Simulation summary

[PBEsol] MgZnSi2O6 [R3], -3.6% uniaxial strain along [11-20]: strain energy per atom = 13.09 meV/atom, σ_uniaxial (tensile > 0) = -12.90 GPa
[HSE06] In4ScAlN6 [P3m1], at 20 gigapascals: calculated band-gap energy = 2.06 eV